First-principles data

HfZrTi₂S₈, Sn at the Ti position in a sheet, 1/6 substitution by HSE06 → computed width of the largest electronic gap close to E_F 1.279 eV, computed gap between the highest occupied and lowest unoccupied levels 1.279 eV
PdV₂S₂Se₄ in C2/m, nanosheet, layer count 2 by r²SCAN+rVV10 → vacuum work function 5.49 eV